scalar-relativistic r²SCAN gives an isolated pair of neutral Ar and Cu atoms (lowest electronic state found, the interaction energy over the bare nuclei's repulsion) (remark: not checked against measurements) a ratio of the interatomic potential to the unscreened nuclear Coulomb repulsion at 1.8 Å of 0.000400, a ratio of the interatomic potential to the unscreened nuclear Coulomb repulsion at 2 Å of 0.000170, a ratio of the interatomic potential to the unscreened nuclear Coulomb repulsion at 2.2 Å of 7.5e-05, a ratio of the interatomic potential to the unscreened nuclear Coulomb repulsion at 2.4 Å of 3.52e-05, a ratio of the interatomic potential to the unscreened nuclear Coulomb repulsion at 2.6 Å of 1.66e-05 and a ratio of the interatomic potential to the unscreened nuclear Coulomb repulsion at 2.8 Å of 6.38e-06.
scalar-relativistic r²SCAN gives an isolated neutral B–As atom pair (pair potential normalized to the Coulomb repulsion of the bare nuclei, lowest electronic state obtained) (remark: not checked against measurements) a ratio of the interatomic potential to the unscreened nuclear Coulomb repulsion at 0.35 Å of 0.143, a ratio of the interatomic potential to the unscreened nuclear Coulomb repulsion at 0.4 Å of 0.118, a ratio of the interatomic potential to the unscreened nuclear Coulomb repulsion at 0.45 Å of 0.0951, a ratio of the interatomic potential to the unscreened nuclear Coulomb repulsion at 0.5 Å of 0.0766, a ratio of the interatomic potential to the unscreened nuclear Coulomb repulsion at 0.6 Å of 0.0508 and a ratio of the interatomic potential to the unscreened nuclear Coulomb repulsion at 0.7 Å of 0.0350.